{"formula": "InScGaAlO₆", "sg": "R3", "case": "-0.75% uniaxial strain along [0001]", "xc": "PBEsol", "remark": "doubtful", "harmonic average of the effective mass of holes over crystal directions [mₑ]": 2.241}